- ordered Cd0.5Hg0.5Se0.5Te0.5 (R3m, no. 160): PBEsol formation energy from the elements -0.32 eV/atom